Calculated properties

Task: estimate the r2SCAN meta-GGA result for a neutral Cl vacancy in tetragonal ordered KBr0.5Cl0.5 (space group P4/mmm, No. 123) (32 atoms per supercell).
Answer: calculated max. energy gap near E_F 4.259 eV and calculated ε(lowest unoccupied) − ε(highest occupied) 0.517 eV

Task: estimate the DFT (PBE) result for Ga substituting for Cd in α-CdSO4 (space group Pmn21) (1 in 4).
Answer: calculated max. energy gap near E_F 1.531 eV and calculated ε(lowest unoccupied) − ε(highest occupied) 0.000 eV

Task: estimate the PBE0 result for neutral antisite Sn on the Si sublattice (site 1 of 9) in monoclinic ordered Sn0.1Si0.9 (space group Cm, No. 8) (30 atoms per supercell).
Answer: calculated max. energy gap near E_F 1.146 eV and calculated ε(lowest unoccupied) − ε(highest occupied) 1.146 eV

Task: estimate the DFT (PBEsol) result for Te substituting for As in a sheet of WAsBr (in-plane biaxial strain ε = +2%, substitution fraction 1/12).
Answer: calculated max. energy gap near E_F 0.701 eV and calculated ε(lowest unoccupied) − ε(highest occupied) 0.000 eV

Task: estimate the DFT-LDA result for C substituting for N in gamma-Ge3N4 (1/16 substitution).
Answer: calculated max. energy gap near E_F 1.255 eV and calculated ε(lowest unoccupied) − ε(highest occupied) 0.000 eV

Q: What does DFT-LDA give for Sn2SeO3 (space group R-3m)?
A: The calculated max. energy gap near E_F is 1.526 eV and the calculated ε(lowest unoccupied) − ε(highest occupied) is 1.526 eV.

Task: estimate the HSE06+D3(BJ) result for a neutral O vacancy in anti-Ruddlesden-Popper Ca4Sb2O (space group I4/mmm) (35-atom cell) (remark: doubtful).
Answer: calculated max. energy gap near E_F 0.855 eV

Q: What does DFT (PBE) give for Mg substituting for In in cubic In2Ge2O7 (space group Fd-3m, No. 227) (1/8 substitution) (remark: doubtful)?
A: The calculated max. energy gap near E_F is 1.251 eV.
Experimentally, undoped In2Ge2O7 (C2/m) has a band gap of 4.43 eV.

Task: estimate the DFT (PBEsol) result for orthorhombic ordered Sn0.75Ge0.25O2 (space group Immm, No. 71).
Answer: calculated max. energy gap near E_F 0.970 eV and calculated ε(lowest unoccupied) − ε(highest occupied) 0.970 eV

Task: estimate the PBE0 result for Sn substituting for As (site 1 of 2) in Al5P3As2 (space group R3m) (1 in 8).
Answer: calculated max. energy gap near E_F 0.638 eV and calculated ε(lowest unoccupied) − ε(highest occupied) 0.000 eV

Q: What does HSEsol give for orthorhombic MgSiN2?
A: The calculated max. energy gap near E_F is 5.464 eV and the calculated ε(lowest unoccupied) − ε(highest occupied) is 5.464 eV.
As measured, it has a band gap of 5.6 eV (X-ray emission and absorption).

Q: What does HSE06@PBE give for P substituting for O in anatase-type ZrO2 (space group I41/amd) (1 in 20) (remark: doubtful)?
A: The calculated max. energy gap near E_F is 1.892 eV.
In the lab, undoped ZrO2 (phase not stated) shows a band gap of 5.7 eV (approximate).